DFT results

r²SCAN predicts that a (100) slab of ordered Ta0.5Nb0.5Se4 (#89) (slab thickness = 11.8 Å) has a density of states within about 0.2 eV of the Fermi energy of 0.399 states/eV per atom.
HSE gives the (001) surface of BaPd8P2 (C2/m) (15.0 Å film) a density of states within about 0.2 eV of the Fermi energy of 0.265 states/eV per atom.
GGA-PBEsol gives a (100) slab of Co2SnU2 (#127) (slab thickness = 10.8 Å) a density of states within about 0.2 eV of the Fermi energy of 1.960 states/eV per atom, a near-EF spin polarization of 36.79 % and a maximum local spin moment of 1.772 μB.
HSE predicts that CoIn2NiSb2 (#160) has a density of states within about 0.2 eV of the Fermi energy of 0.219 states/eV per atom.
MS1 gives PdTi5 (#123) a density of states within about 0.2 eV of the Fermi energy of 1.156 states/eV per atom.
GGA-PBEsol gives the (10-10) surface of Ni2Zn2Ge (P-3m1) (13.6 Å film) a density of states within about 0.2 eV of the Fermi energy of 0.456 states/eV per atom.
GGA-PBEsol gives Pd6AuZn2 (Fmmm) a density of states within about 0.2 eV of the Fermi energy of 0.600 states/eV per atom, a GH of 50.88 GPa, a Hill Young's modulus EH of 139.7 GPa, a Poisson's ratio νH in the Hill approximation of 0.373, a polycrystalline longitudinal sound velocity of 4.515 km/s and an aggregate shear-wave velocity VS of 2.034 km/s.
HSE predicts that a (110) slab of Hf2RhZn (#123) (slab thickness = 11.6 Å) has a density of states within about 0.2 eV of the Fermi energy of 0.613 states/eV per atom.